DFT results

According to PBE, HfNb2N3 (No. 164) has a formation energy of -1.23 eV/atom.